Simulation summary

Q: What does r2SCAN meta-GGA give for AlAuZr [P63/mmc, No. 194] (+3% uniaxial strain along [11-20])?
A: The lowest optical phonon at the zone centre (negative if imaginary) is -68.53 cm⁻¹.